First-principles data

According to ωB97X-D3(BJ), gaseous TiF4(NHMe2)⁻ (doublet, anion of: (dimethylamine)tetrafluorotitanium) has a smallest titanium–fluorine internuclear separation (central atom to ligand) of 1.884 Å, a longest center-to-ligand Ti–F distance of 1.898 Å, a Ti–N interatomic distance of 2.356 Å, a smallest F–Ti–F valence angle of 95 deg, a maximum F-Ti-F angle of 125 deg and a smallest F–Ti–N valence angle of 80 deg.
At the ωB97X-D3(BJ) level, gaseous TiF4(SMe2)⁺ (doublet, in loosely held pieces, cation of: (dimethyl sulfide)tetrafluorotitanium) shows a shortest titanium–fluorine distance of 1.730 Å and a Ti–S interatomic distance of 4.538 Å.
At the ωB97X-D3(BJ) level, gaseous TiF3(NH2)⁻ (doublet, anion of: amidotrifluorotitanium) shows a smallest titanium–fluorine internuclear separation (central atom to ligand) of 1.870 Å, a longest center-to-ligand Ti–F distance of 1.887 Å, a Ti–N interatomic distance of 1.972 Å, a smallest F–Ti–F valence angle of 106 deg, a maximum F-Ti-F angle of 117 deg and a smallest F–Ti–N valence angle of 107 deg.